Ti(C2H4)Cl3 adspecies on the Al termination of Al3Ti(110) was studied in rev-vdW-DF2, where its longest Ti-Cl bond length within the adsorbate equals 2.50 Å.
Ti(N(CH3)2)2(HCl)(NH)Cl adsorbed on N/Ti-terminated TiN(100) was studied in rev-vdW-DF2, where its longest Ti-Cl bond length within the adsorbate equals 2.85 Å and its Cl-H bond length within the adsorbate equals 1.33 Å.
adsorbed Ti(C2H4)Cl3 on the Al-terminated γ-TiAl(110) surface was studied in rev-vdW-DF2, where its longest Ti-Cl bond length within the adsorbate equals 2.51 Å.